## Gd<sub>2</sub>MgTe<sub>4</sub> (Imma)
DFT-r2SCAN results
formation energy from the elements: -1.4 eV/atom

## Rh<sub>2</sub>O<sub>3</sub> (R-3m)
DFT-r2SCAN results
calculated energy gap: 0.3 eV
experiment: Rh2O3 (I, R-3c): band gap = 1.4 eV

## Ba<sub>2</sub>MgCl<sub>6</sub> (I4/m)
r2SCAN+rVV10 results
volume: 26 Å³/atom

## KLa<sub>2</sub>Cu<sub>2</sub>As<sub>3</sub> (R3m)
DFT-HSE06 results
Heyd–Scuseria–Ernzerhof (HSE06) energy gap E<sub>g</sub>: 0.00 eV